Calculated properties

* elementary step CH$_2$C(O)CHCHC(CC)CC* + * → CH$_2$C(O)CHCC(CC)CC* + H* on Ru(10-11): rev-vdW-DF2 breaking C-H bond distance at the TS 1.61 angstrom, magnitude of the imaginary frequency at the transition state in the rigid-slab approximation 889 cm-1, net Bader charge on the adsorbate in the activated complex -2.17 e, ZPE difference between transition state and initial state -0.16 eV
* m-HfO$_2$(-111) fluorinated to 18.3 F per nm², reaction Hf* + 4 F* + NH3(g) → Hf vacancy + HfF3(NH2)(g) + HF(g) at a top Hf atom (originally bonded to already come out onto the surface, 6.3 Å from its site, and has 6 F), for a reconstructed variant of the surface, lateral cell area 1.31 nm²: ωB97M-V//r2SCAN+rVV10 (remark: r2SCAN+rVV10 missed its lab check on which materials etch; the surface has many rebuilt forms, and lower ones may exist; the surface is metastable, as it has a lower form) ΔE$_{overall}$ per atom removed 4.09 eV
* pristine RuAl(110), surface Ru atom (bonded to 6 Al and 4 Ru, and to Ga of the adsorbate; level with the adsorbate-free surface's top heavy atom) beside reacted GaCl3 (split into ClGa (on Ru) and 2 × Cl (on Al and Ru)), surface concentration Γ = 1.00 nm⁻²: r2SCAN ΔSCF on r2SCAN+rVV10 geometries (remark: its lab check passed, but had no case like this; its calibration, in a metal, may not carry over; other products may be lower) Ru 3d5/2 XPS peak position on a Fermi-referenced binding-energy scale calibrated with one measured line 278.67 eV
* zinc-blende GaAs (F-43m), interstitial F, charge -1, no free-carrier scattering, 1e20 defects/cm³: PBEsol (partly with r2SCAN force constants) + T-matrix and Boltzmann transport (remark: the same calculation in r2SCAN missed its lab check on dopants that give free carriers; the defect's scattering is probably a little low) phonon thermal conductivity at 200 K 30.4 W/m·K, phonon thermal conductivity at 400 K 16.8 W/m·K, phonon thermal conductivity at 600 K 11.6 W/m·K
* GaN(10-10)-supported Ir_6 cluster (bare support), lowest-energy flat-lying configuration: r2SCAN+rVV10 (remark: the flat form isn't level) d$_{min}$(Ir-Ir) in the cluster 2.35 angstrom, distance to the nearest surface N atom 1.96 angstrom, q$_B$(cluster) -0.08 e, sum of the Hirshfeld spin moments of the cluster atoms 2.0 μB, adhesion energy relative to the free cluster frozen in its supported geometry (positive = bound) 11.47 eV
* polar orthorhombic (Pca21) Hf0.5Zr0.5O2 with La on 6.25% of the cation sites and compensating vacancies on 1.56% of the O sites, (111) film at 0% biaxial strain, one quasi-random Hf15Zr15La2O63 cell, uniform polarization reversal with oxygen crossing the cation planes, through Pbcm: r2SCAN+rVV10 (remark: this method missed its lab check; real films switch at far lower fields) intrinsic E$_c$ from the steepest slope of the path (forward) 16.7 MV/cm, E$_c$,int from the path's maximum slope, backward direction 15.6 MV/cm
* cubic zinc-blende Al$_{0.83}$Sc$_{0.17}$N with 12.5% of the cations substituted by Gd, relaxed lattice parameters and positions (zero stress), one Al$_{34}$Sc$_8$Gd$_6$N$_{48}$ SQS, no configurational averaging: DFT (PBEsol) (remark: not checked against measurements) a lattice parameter 4.566 angstrom
* solid W(C2HF2N)(CO)5 (C2HF2N has SMILES [C-]#[N+]C(F)F), molecular crystal, space group P-1, 2 formula units per primitive cell, hypothetical packing copied from the Cr analogue: rev-vdW-DF2 density ρ 2.691 g/cm^3, lowest Γ-point optical phonon wavenumber 29 cm-1
* β-Si$_3$N$_4$(0001) with mixed OH/NH termination (6.0 and 6.0 groups per nm², respectively), reaction O-H* + Hf(NMe2)4 → O-Hf(NMe2)3* + HNMe2 (Hf(NMe2)4 = tetrakis(dimethylamido)hafnium) at a full inhibitor layer of (dimethylamino)trimethylsilane (bound by SiMe3(NMe2) + H* → SiC3H9* + C2H7N; 2.0 per nm²), in-plane cell area 1.50 nm²: rev-vdW-DF2//r2SCAN+rVV10 (remark: not checked against measurements; from a constrained structure, not a true saddle; the slab has a lower form) apparent activation energy relative to the separated reactants 0.95 eV, energy barrier with respect to the adsorbed state 1.41 eV, transition-state destabilization by the inhibitor (positive if raised), inhibited minus uninhibited surface at their respective best sites 1.82 eV
* amorphous Al2O3 with 7.2 OH per nm², reaction O-H* + MoCl5 → O-MoCl4* + HCl at a full inhibitor layer of hexanethiol (bound by HexSH + OH* → C6H13S* + H2O; 4.5 per nm²), less one molecule per cell,, 1.11 nm² cell, gas at 10 Pa: transition-state theory on rev-vdW-DF2//r2SCAN+rVV10 (remark: not checked against measurements; one patch of a glass that a learned potential made; the slab has a lower form; with estimated vibrations) base-10 logarithm of the unimolecular rate constant from the adsorbed state in s⁻¹ at 400 °C -0.5
* amorphous Zr2Al2O7, reaction Zr-O + HF → Zr-F + H-O of one molecule with one Zr-O bond, at one 2.03 Å bond picked for a low transition state, with the attacked Zr bonded to 7 O, and the leaving O to 1 Al and 2 Zr at angles of 104° and 129° to the bond: r2SCAN+rVV10 (remark: a learned potential made the glass; the molecule falls apart with no barrier; the attacked bond doesn't fully break) calculated zone-center band gap of the reacted supercell 3.87 eV
* nickel monoaluminide (Pm-3m), free-standing 1.21 nm thick (110) film, 6 atomic layers thick, top surface covered by an ordered nitrogen overlayer at 8.6 atoms nm⁻²: DFT (r2SCAN) (remark: this method missed its lab check on elements' work functions; the adsorbed layer is unstable against desorbing as molecules) average work function of the top and bottom surfaces 5.36 eV
* gas-phase reaction CaF2 → CaF + F: a collision-limit estimate on ωB97M-V//PBE0-D3(BJ) (remark: not checked against measurements) upper bound on log10(k∞/s⁻¹) at 200 °C -49.0, upper bound on log10(k∞/s⁻¹) at 300 °C -37.7, upper bound on log10(k∞/s⁻¹) at 400 °C -29.7
* bare Ge(100) slab with p(2×2) dimer buckling, Cl atom (bonded to Ge of the surface) of reacted HCl (split into Cl (on Ge) and H (on Ge)), surface concentration Γ = 0.78 nm⁻²: HSE06 ΔSCF on r2SCAN+rVV10 geometries (remark: not checked against measurements; other products may be lower) Cl 2p3/2 core-level shift with respect to H-bound Cl in gaseous HCl -4.35 eV
* yttrium palladium germanide YPdGe (Imm2), structure optimized with r2SCAN, axes chosen so that b > c > a: LAK + Boltzmann transport with a constant mean free path (remark: the same calculation in r2SCAN missed its lab check; so anisotropic that a polycrystal's value can lie far from the mean) apparent carrier concentration from the magnitude of the mean Hall coefficient at 295 K 1.21 ×10²² cm⁻³, Hall mobility μ$_H$ at 295 K per nanometer of mean free path 1.97 cm2/V·s
* ion-pair production in the gas phase (e + CHClBr → CClBr⁺ + H⁻ + e): ωB97M-V//ωB97X-D3(BJ) (remark: not checked against measurements) thermodynamic threshold energy at 0 K 11.88 eV
* otherwise hydrogen-terminated Si(001) 2x1 surface, reaction Cl* + H* → HCl(g) (recombinative desorption) at neighbouring atoms of two dimers in one row (Si-Cl and Ge-H), in-plane supercell area 2.36 nm²: HSE06-D3(BJ)//r2SCAN+rVV10 (remark: r2SCAN+rVV10 missed its lab check on barriers; a lower path may exist; a spin crossing wasn't calculated; no saddle was found) reaction barrier 2.87 eV
* dehydrated amorphous SiO$_2$ with strained, exposed Si sites and 1.4 free OH/nm², N atom (in C6H18MoN3; bonded to 2 C and Mo; one of 3 alike) of reacted Mo(NMe2)4 (split into C6H18MoN3 (on O) and C2H6N (on Si)), surface concentration Γ = 0.69 nm⁻²: HSE06 ΔSCF on r2SCAN+rVV10 geometries (remark: not checked against measurements; one small patch, and a learned potential made the glass; the surface is metastable, as it has a lower form; other products may be lower) core-level N 1s binding-energy shift (relative to N bonded to 2 C and Mo in gaseous Mo(NMe2)4) 0.09 eV
* the gas-phase ion-pair formation e⁻ + MoH → Mo⁺ + H⁻ + e⁻: r2SCAN-D4//ωB97X-D3(BJ) (remark: not checked against measurements) thermodynamic threshold energy at 0 K 9.10 eV
* the aqueous cleavage of the Si-O bond of Si(OH)3-OB(OH)3⁻ (a cluster model of borosilicate glass) by acid hydrolysis with H3O⁺, 3 further explicit waters, etchant at 1 mol/L, associative path: B3LYP-D4/C-PCM (remark: this method missed its lab check) Gibbs free energy increase at 25 °C between the two points that define the ωB97M-V barrier 80.6 kJ/mol
* scandium- and fluorine-doped tetragonal ZrO$_2$ (space group P42/nmc) with Sc on 12.5% of the cation sites and F on 6.25% of the anion sites, relaxed lattice parameters and positions (zero stress), one Zr$_{28}$Sc$_4$O$_{60}$F$_4$ SQS, no configurational averaging: r2SCAN+rVV10 (remark: this method missed its lab check) energy relative to the polar o-phase (Pca2_1) 34.3 meV per formula unit
* H interstitial in amorphous In-Ga-O (In:Ga = 2:1), total charge -1, hydroxyl with metal–O distances 2.12 Å (In), 2.17 Å (Ga), 2.52 Å (In), H lying 2.2 Å from the nearest other O: DFT (r2SCAN) (remark: a learned potential made the glass; this method's wavenumbers just missed their lab check) ν_O-H (harmonic) 3620 cm-1, length of the O–H bond 0.972 angstrom, QTAIM charge of H 0.58 e
* bare W(110), reaction HfCp2Me2 → Hf(C5H5)2Me* + Me* (HfCp2Me2 = bis(cyclopentadienyl)dimethylhafnium) at a full inhibitor layer of butylphosphonic acid (bound by BuPO3H2 → PC4H10O3* + ½ H2; 5.4 per nm²), less one molecule per cell,, 1.48 nm² cell, gas at 10 Pa: transition-state theory on r2SCAN+rVV10 (remark: not checked against measurements; from a constrained structure, not a true saddle; its electronic state is in doubt; the inhibitors move aside, over an unknown barrier; the reference layer relaxed to a lower form; with estimated vibrations) log10 of the prefactor of the reaction from the adsorbed state in s⁻¹ at 250 °C 10.0, base-10 logarithm of the unimolecular rate constant from the adsorbed state in s⁻¹ at 250 °C -45.7
* amorphous indium gallium zinc oxide with an atomic ratio of In:Ga:Zn = 10:1:1, In atom (bonded to 6 O; 2.55 Å from the defect) at interstitial H (charge +1; as a hydroxyl; nearest metals In at 2.5 Å, In at 2.6 Å, Zn at 2.8 Å, In at 3.1 Å and Ga at 3.3 Å): HSE06 on r2SCAN geometries (remark: such values missed their lab check, which had only other elements; a learned potential made the glass) C_Q(¹¹⁵In) 134 MHz